First-principles data

rhombohedral Mg3Be2Se4Te (space group R3m); r²SCAN; hole mass (harmonic mean over directions) 0.487 m_e
alpha-AlH3, pressure: 5 GPa; GGA-PBEsol; change in volume -9.862 %